First-principles data

Task: estimate the r2SCAN ΔSCF on r2SCAN+rVV10 geometries result for a C atom (bonded to H, N and C, and to Rh of the surface; one of 2 alike) of intact adsorbed pyridine on pristine Rh(111) (areal coverage of 1.01 per square nanometer) (remark: its lab check passed, but had no case like this).
Answer: BE(C 1s) relative to the Fermi edge with single-line experimental calibration 284.81 eV

Task: estimate the LC-ωPBE-D3(BJ)/SMD//B3LYP-D4 result for HF-assisted water attack on Si(SiH$_{3}$)$_{3}$–F (molecular model of halogen-etched silicon) with Si–F bond rupture in aqueous solution (3 additional explicit water molecules, 1 M etchant, associative mechanism) (remark: this method missed its lab check; the change with temperature is unreliable).
Answer: log10(k$_{Eyring}$/s⁻¹) per bond at 80 °C with 1 mol/L etchant 1.5

Q: What does ωB97X-D3(BJ) give for gaseous CrCl4⁻ (quartet, anion of: chromium tetrachloride)?
A: The min. Cr-Cl distance (centre to ligand) is 2.193 Å, the longest Cr–Cl distance from the central atom to a ligand is 2.240 Å, the smallest Cl–Cr–Cl bond angle is 104 degrees and the widest Cl–Cr–Cl angle is 131 degrees.

Task: estimate the r2SCAN+rVV10 result for polar orthorhombic (Pca21) Hf$_{0.5}$Zr$_{0.5}$O$_{2}$ with Ti on 6.25% of the cation sites (in-plane lattice fixed to the polar phase's (001) plane at +1% biaxial strain, most stable orientation of this phase, one Hf$_{15}$Zr$_{15}$Ti$_{2}$O$_{64}$ special quasirandom structure).
Answer: V per cation 33.55 Å3 and average in-plane stress (positive = tensile, negative = compressive) 2.3 GPa

Q: What does r²SCAN give for a Si dangling bond (backed by two Si and one O) near the interface of Al2O3 on Si(001) (0.6 Å into the Si from interface 1, the upper (001) face of Si against Al2O3, total charge 0, reaction: Si• + NH3 → Si-NH2 + H) (remark: one path at one site in one model; the bonds that change differ from those named; the released atom ends up bonded, not free; only H's modes are counted; not checked against measurements)?
A: The ZPE correction to E$_{a}$,fwd with ordinary hydrogen (protium) is -0.231 eV, the zero-point energy contribution to the forward reaction barrier for deuterium is -0.164 eV, the change in reverse barrier height due to zero-point energy, H case is -0.070 eV, the ΔZPE‡_rev (D) is -0.050 eV, the zero-point energy of the products minus that of the reactants, with hydrogen is -0.161 eV and the ZPE correction to ΔE$_{rxn}$ with D in place of H is -0.114 eV.

Q: What does r²SCAN give for intermetallic Lu$_{2}$Zn$_{17}$ (space group R$\bar{3}$m) (relaxed using the r2SCAN functional)?
A: The Fermi velocity averaged over the Fermi surface is 7.95 ×10⁵ m/s.

Task: estimate the scalar-relativistic r2SCAN result for an isolated pair of neutral V and I atoms (lowest electronic state found).
Answer: highest occupied molecular orbital (HOMO) energy at r = 0.7 Å -3.27 eV, highest occupied molecular orbital (HOMO) energy at r = 0.8 Å -4.38 eV, highest occupied molecular orbital (HOMO) energy at r = 0.9 Å -4.96 eV, highest occupied molecular orbital (HOMO) energy at r = 1 Å -4.51 eV, highest occupied molecular orbital (HOMO) energy at r = 1.1 Å -4.38 eV and highest occupied molecular orbital (HOMO) energy at r = 1.2 Å -4.23 eV

Task: estimate the HSE06 on r2SCAN+rVV10 geometries result for Be in place of Zn at the 180° domain wall on (21-30) in wurtzite ZnO (an IDB* with a kink every 2½ cells, whose step moves those kinks, charge 0, one defect per 89 Å² of wall) (remark: not checked against measurements).
Answer: defect–wall interaction energy, with attraction counted as positive 0.110 eV and absolute value of the defect energy difference between the two domains 0.001 eV